[r2SCAN] GaB7In4P8As4 (Fmm2): energy of mixing from Ga2InP2As and B2InP2As in the Pmm2 structure = 29.09 meV/atom